Calculations on an inhibitor layer of (diethylamino)trimethylsilane (bound by SiMe3(NEt2) → SiC7H18N* + ½ H2) on clean Ru(0001) (A = 1.57 nm², θ = 0.6 molecules nm⁻²) with r2SCAN+rVV10 (remark: a molecule has in effect broken) yield a mean length of the Si-Ru bonds to the surface of 2.65 Å, a mean length of the C-Ru bonds to the surface of 2.10 Å, a mean length of the N-Ru bonds to the surface of 2.23 Å, a mean Bader charge of a molecule's largest adsorbed fragment of -0.24 e and a change in the cell's dipole moment from the uninhibited surface (positive if its positive end points outward) of 1.01 e Å.